Computed values

## HgTl2PbCl4 in C2/m, monoclinic, (100)-plane biaxial strain: -2%
DFT (PBEsol) results
total energy per atom referenced to zero strain: 1.958 meV per atom
mean biaxial stress (tension positive): -0.534 GPa

## chalcopyrite magnesium silicon arsenide, (001)-plane biaxial strain: +1.5%
r²SCAN+D3(BJ) results
total energy per atom referenced to zero strain: 2.286 meV per atom
mean biaxial stress (tension positive): 1.054 GPa

## ordered In0.5Ga0.5As0.25Sb0.75 in Pmm2, orthorhombic, biaxially strained by +2% in the (100) plane, cell otherwise fixed
r2SCAN meta-GGA results
total energy per atom referenced to zero strain: 9.025 meV per atom
mean biaxial stress (tension positive): 2.281 GPa

## ordered In0.8Ga0.2As in Imm2, orthorhombic, uniaxially strained by -1% along [100]
PET-OMAD-S (machine-learned potential) results
total energy per atom referenced to zero strain: 0.595 meV per atom
uniaxial stress (+ tensile, − compressive): -0.714 GPa